compound	space group	system	method	remark	result
GaN	-	B-P pair (B(Ga)–P(N)), charge 0, Cs symmetry, local vibrational mode: the 5th highest of 7, in a phonon gap	DFT-r2SCAN	its lab check passed, but had no case like this	harmonic vibrational frequency 439 cm⁻¹; mode wavenumber in the harmonic approximation (defect B as B-10 rather than B-11) 441 cm⁻¹
Si2W	I4/mmm, no. 139	Bi incorporated on the W sublattice (Bi(W))	RPBE on r2SCAN geometries	not checked against measurements; may not be converged with the cell's size	solution energy of Bi relative to bulk Bi and bulk W 7.50 eV
Cu	Fm-3m, no. 225	cleavage through a sheet of Ni on Cu sites in the (100) plane, 3.92 Ni atoms/nm² (1 per 4 primitive in-plane cells), charge-neutral supercell, cleavage plane between atomic layers 1.79 Å apart, Ni in the crystal prior to cleavage	DFT-r2SCAN	-	Ni Bader charge -0.08 e; d_min(Ni-Cu) 2.513 angstrom
one germanium atom adsorbed on a 1T-phase HfS2 monolayer	-	-	rev-vdW-DF2	the same calculation in r2SCAN+rVV10 missed its lab check on barriers	E_d (hopping, easiest direction) 0.483 eV
N substituting for O near the a-HfO2/a-InGa3Zn2O8 interface	-	at a depth of 2.3 Å in amorphous InGa3Zn2O8 from interface 1	HISS	one site in one model; a metastable level in HSE06; the glass itself may hold the carrier; includes a wider rearrangement of the stack; its depth differs with its charge; the same calculation in HSE06 missed its lab check	(+4/+3) charge transition level above the VBM of amorphous InGa3Zn2O8 2.96 eV
amorphous oxide of In and Zn in the atomic ratio 2:1	-	O atom (bonded to 4 In; 3.10 Å from the defect) at interstitial H (charge +1; as a hydroxyl; nearest metals In at 2.6 Å, In at 2.6 Å, In at 2.6 Å, In at 2.7 Å and Zn at 2.8 Å)	HSE06 on r2SCAN geometries	such values missed their lab check; a learned potential made the glass; includes a lasting rearrangement of the glass	C_Q(¹⁷O) 2.31 MHz
amorphous Si3N4 with 4.3 F and 4.3 NH per nm²	-	band of the Si-N stretch of NH bonded to two Si (mixed with the Si-F stretch of F bonded to Si; one mode per cell), simulation cell of 1.2 nm²	rev-vdW-DF2	one small patch, and a learned potential made the glass	average length of the stretching bonds 1.700 angstrom
interfacial Ga in the Cu(111)/Si3N4(0001) coincidence interface (beta polymorph of Si3N4)	-	one solute atom per 0.50 nm², with Si3N4 strained -0.3% and -0.3% to fit a 9:1 surface-cell match at 0° rotation	DFT-r2SCAN	not checked against measurements; an idealized interface, with no sites tried inside the Si3N4	impurity segregation energy from substitutional solution in bulk copper, energetically most favourable site (negative if bound) -0.15 eV
m-O2Zr	-	Al-Ga pair (Al(Zr)–Ga(Zr)), charge 0, atom: Al with 6 O at 1.85 to 2.16 Å, part of the defect	PBEsol ΔSCF on r2SCAN geometries	such values missed their lab check, which had only other elements	Al 2p XPS chemical shift vs. Al on the Zr site (q = -1) -0.33 eV
RhH(PF3)4 adsorbed on Rh(111) precovered with 5.7 CO per nm²	-	1.57 nm² cell	r2SCAN+rVV10//rev-vdW-DF2	the same calculation in rev-vdW-DF2 missed its lab check on clean surfaces; the slab's lower magnetic state isn't used	binding energy to the surface (negative if bound) -2.26 eV
InP	-	C-Sn pair (C(P)–Sn(In)), charge 0, atom: In with 1 C at 2.27 Å and 3 P at 2.59 to 2.60 Å, 2.3 Å from the defect	HSE06 ΔSCF on r2SCAN geometries	such values missed their lab check, which had only other elements; one k-point can split like atoms by about 0.3 eV	In 3d core-level shift relative to the perfect crystal -0.14 eV
the reaction Ru(PhEt)(chd)* → Ru(PhEt)* + chd* on Ru(0001) precovered with 0.6 PhEt per nm²	-	1.59 nm² cell, PhEt: ethylbenzene, chd: 1,3-cyclohexadiene	r2SCAN+rVV10//rev-vdW-DF2	the same calculation in rev-vdW-DF2 missed its lab check on clean surfaces' barriers; the barrier may be too high, as the path starts above the reactants' lowest state; further bonds break past the saddle	reaction barrier measured from the adsorbed reactant 4.22 eV; apparent activation energy relative to the gas-phase reactant 2.15 eV
amorphous oxide of In and Ga in the atomic ratio 2:1	-	O atom (bonded to 3 In; 3.83 Å from the defect) at interstitial H (charge -1; as H on metal; nearest metals Ga at 1.6 Å, In at 2.1 Å, In at 2.6 Å, In at 3.2 Å and In at 3.5 Å)	DFT-r2SCAN	such values missed their lab check; a learned potential made the glass; usually not the lowest form at this charge	C_Q(¹⁷O) 4.70 MHz; electric field gradient asymmetry parameter 0.57
gas-phase ligand exchange Co(Me-amd)2 + BH3 → CoH(Me-amd) + BH2N(C(CH3)(NCH3))(CH3)	-	Me-amd: N,N'-dimethylacetamidinate	transition-state theory with Eckart tunneling on PW6B95-D3(BJ)//ωB97X-D3(BJ)	not checked against measurements; in ωB97M-V at 300 °C it's limited by collisions, so only an upper bound; a far lower saddle may exist; overstated, as the saddle lies below the reactants; the pair may be trapped as a complex; a second search found a slower path, over a saddle	log10 of the high-pressure-limit rate constant (cm³ molecule⁻¹ s⁻¹) at 100 °C -9.2; log10 of the high-pressure-limit rate constant (cm³ molecule⁻¹ s⁻¹) at 200 °C -9.2; log10 of the high-pressure-limit rate constant (cm³ molecule⁻¹ s⁻¹) at 300 °C -9.1; log10 of the high-pressure-limit rate constant (cm³ molecule⁻¹ s⁻¹) at 400 °C -9.2
AbC BcA stacking configuration of parallel bilayer CdI2	-	stacking sequence read from the bottom up, capital letters denote anions	rev-vdW-DF2 with spin-orbit coupling	not checked against measurements	absolute Γ-point VBM position (referenced to the vacuum above) -6.058 eV; fraction of the VBM state localized on layer 1 from the bottom 50 %; fraction of the VBM state localized on layer 2 from the bottom 50 %; CBM energy at the M point referenced to the top-surface vacuum level -4.256 eV; share of the CBM partial charge density in layer 1 from the bottom 50 %; share of the CBM partial charge density in layer 2 from the bottom 50 %
α-cristobalite SiO2(101) with 2.4 OSiMe3 and 2.4 OH per nm²	-	band of the C-H stretch of CH3 bonded to Si (one mode per cell) at the reacting site after the step O-H* + HfCl4 → O-HfCl3* + HCl, 1.6 nm² cell	rev-vdW-DF2	one of several forms of this termination; the product may have lower forms	average length of the stretching bonds 1.102 angstrom
the reaction Rh(C2H4)2* → Rh(C2H4)* + C2H4* on Al/Rh-terminated RhAl(110) precovered with 4.0 Al(CH3) per nm²	-	1.01 nm² cell	harmonic transition-state theory on r2SCAN+rVV10//rev-vdW-DF2	the same calculation in rev-vdW-DF2 missed its lab check on clean surfaces' barriers; the layer rearranges into a lower form than its reference	common logarithm of the rate constant of the back reaction in s⁻¹ per site, at 300 °C and unit coverages -2.4
Al3GaP4	P-43m, no. 215	Au incorporated on the Ga sublattice (Au(Ga)), ordered alloy	DFT-r2SCAN	the spin is unsure	number of unpaired spins in charge state -1 1; number of unpaired spins in charge state -2 0.0; on-site magnetic moment of Au in the -1 charge state, integrated over the PAW sphere 0.19 μB
extra Mo atom in amorphous SiOₓ with x = 1.75	-	0 charge state, average over supercells	DFT-r2SCAN	not checked against measurements; the glass is a bond-switching model	activation barrier for moving 10 Å from the ground-state site 2.12 eV
alpha-Al2O3	R-3c, no. 167	As incorporated on the O sublattice (As(O)), M_tot = 0 μ_B at q = +5, M_tot = 1 μ_B at q = +4	DFT-HSE06	it has rearranged away from the named sites; an unsure charge correction; such values missed their lab check	0 K emission peak width (FWHM) for capture of a CBM electron by the +5 charge state 0.69 eV; emission linewidth at 0 K for hole capture by the +4 charge state 0.68 eV
Si2Ti	Fddd, no. 70	vacancy-assisted Os migration, replacing titanium, with a titanium-site vacancy as its partner, axes labelled in order of increasing length a, b, c	DFT-r2SCAN	not checked against measurements	solute–vacancy binding enthalpy at 0 K (positive when the pair is bound) 0.41 eV
monoclinic HfO2	P21/c, no. 14	Mg-Ta pair (Mg(Hf)–Ta(Hf)), most stable geometry for each charge state	DFT-HSE06	the supercell may bias an open shell's anisotropy; not checked against measurements	change in charged-state formation energy at E_F = VBM, q = -2, hydrostatic ΔV/V = -1.5% 14 meV; change in charged-state formation energy at E_F = VBM, q = -2, hydrostatic ΔV/V = +1.5% 17 meV; E_form(ε_biax = -2%) − E_form(ε_biax = 0), (001) plane, q = -2, E_F = E_V 50 meV; E_form(ε_biax = +2%) − E_form(ε_biax = 0), (001) plane, q = -2, E_F = E_V -46 meV; ΔE_f (q = -2, E_F = E_VBM) at -1% strain under uniaxial stress along [100] 78 meV; ΔE_f (q = -2, E_F = E_VBM) at +1% strain under uniaxial stress along [100] -77 meV
short-circuited Pt(111)/wurtzite Al0.67Sc0.33N(0001)/Pt(111) capacitor	-	8 cation planes thick, ordered alloy with zigzag chains of the rarer cation, fcc Pt strained to fit the film, abrupt single-domain model, with Mo in place of the metal of the electrode's first plane at its top interface, polarized away from the top interface, planes counted from the interface that the polarization points away from	r2SCAN+rVV10	not checked against measurements; an electrode reconstructed	layer-averaged cation Bader charge (cation layer 7) 2.23 e; layer-averaged cation Bader charge (cation layer 8) 2.18 e
Ir(acac)(CO)2(ads) → Ir(CH3C(O)CC(CH3)O)(CO)2(ads) + H(ads) on Ir(111) at a preadsorbed Zn coverage of 15.5 nm⁻²	-	1.61 nm² cell, acac: acetylacetonate	rev-vdW-DF2	-	C-H bond length in the transition state (breaking bond) 1.90 angstrom; imaginary frequency of the transition state (magnitude, rigid slab) 1071 cm⁻¹; q_ads(TS), net Bader charge -1.20 e; E_ZPE(TS) − E_ZPE(IS) -0.27 eV
Si(100)-(2×1):H with one H per dimer atom	-	etch step H2O2(g) → H2O (near the surface, with no covalent bond to it) + O (on the site's neighbour Si and a further Si), with the surface's Si-Si and P-Si parted (the first reaction of H2O2 near the Si-Si back bond of (*Si)2(*SiH)SiH; doped with P; P in place of a subsurface Si, two bonds from the site), in-plane cell area of 1.18 nm²	r2SCAN+rVV10	not checked against measurements; a state is metallic, and so sensitive to the k-mesh	adsorption energy E_ads before reaction (negative = exothermic) -0.33 eV
Nb_4 cluster on monolayer WS2	-	energetically preferred 3D or upright adsorption geometry	r2SCAN+rVV10	-	shortest Nb-Nb distance in the cluster 2.52 angstrom; d_min to surface S 2.33 angstrom; total Bader charge of the cluster 2.33 e; Hirshfeld net spin population N↑ − N↓ of the cluster 1.6 μB; cluster–substrate binding energy excluding the relaxation of the detached cluster (positive = bound) 5.09 eV
h-BN	-	N-H pair (N(B)–H(i)), at the measured lattice, charge 0, Cs symmetry, local vibrational mode: the only one, mainly a stretch of N-H	DFT-r2SCAN	-	harmonic vibrational frequency 3608 cm⁻¹; wavenumber ν̃ in the harmonic approximation for ²H on the defect's H site 2640 cm⁻¹; harmonic frequency ω with nitrogen-15 substituted for one nitrogen-14 atom at a distance of 1.00 Å from the defect's hydrogen 3600 cm⁻¹
CH3 adsorbed on Mo(321) already carrying 2.7 CH2CHCH2 adsorbates per square nanometre	-	A = 1.11 nm²	RPBE//rev-vdW-DF2	the same calculation in rev-vdW-DF2 missed its lab check on clean surfaces	binding energy to the surface (negative if bound) -1.61 eV; adsorption energy difference from the bare surface (positive if weaker) 0.73 eV
migration of the cyclic ligand from Ru(cyclo[CCHCHCHCHCH])* onto the Al/Ru-terminated RuAl(110) surface, leaving a bare Ru adatom	-	-	harmonic transition-state theory on optB88-vdW//rev-vdW-DF2	the same calculation in rev-vdW-DF2 missed its lab check on barriers; an adsorbate's ring lies on the surface, and has nearly left its metal; the saddle has no imaginary mode on a rigid slab	log10(k_1/s⁻¹), forward step, T = 200 °C -1.9; log10(k_1/s⁻¹), forward step, T = 300 °C 0.7; log10(k_1/s⁻¹), forward step, T = 400 °C 2.5
TS for the homogeneous vapor-phase exchange of ligands that converts RhH(CO)4 and Ga(CH3)3 into Rh(CH3)(CO)4 and GaH(CH3)2	-	along the singlet reaction coordinate	ωB97X-D3(BJ)	-	d(Rh–H) of the breaking bond 2.71 angstrom; Rh-H Mayer bond order (breaking bond) 0.12; d(Ga–C) of the breaking bond 2.15 angstrom; Ga-C Mayer bond order (breaking bond) 0.66; Rh···C separation in the nascent bond 2.73 angstrom; forming-bond Rh-C Mayer BO 0.31
Co(acac)2 + SiH2I2 → Co(acac)I + SiH2IOC(CH3)(CHC(CH3)(O)) (gas phase)	-	acac: acetylacetonate	ωB97X-D3(BJ)	-	length of the new cobalt–iodine bond in the first reaction product 2.45 angstrom; MBO(Co–I) for the new bond in the first product 1.10; Hirshfeld atomic charge of cobalt in product 1 0.38 e; length of the newly formed Si–O bond in the second product 1.72 angstrom; Mayer bond index for the Si-O bond formed in the second product 1.44; Hirshfeld partial charge q(Si) in the second product 0.33 e
amorphous oxide of Ga and Zn in the atomic ratio 1:1	-	Ga atom (bonded to 4 O; 3.05 Å from the defect) at an O vacancy (charge 0; the missing O was bonded to 2 Ga and 1 Zn; nearest metals Ga at 1.7 Å, Zn at 1.9 Å, Ga at 2.9 Å, Ga at 3.0 Å and Ga at 3.6 Å)	HSE06 on r2SCAN geometries	such values missed their lab check; a learned potential made the glass; includes a lasting rearrangement of the glass	⁷¹Ga NMR quadrupolar coupling parameter C_Q -19.5 MHz